the study of adsorption in BEEF-vdW (on RPBE's structures) gives the (100) surface plane of monoclinic AuIr₃Sn₄ (space group P2₁/c) (slab: large) a BEEF-vdW error estimate for E_ads(H) of 0.09 eV, a BEEF-vdW error estimate for E_ads(S) of 0.11 eV and a spread of the difference between the H* and S* binding energies across the BEEF-vdW ensemble of 0.12 eV.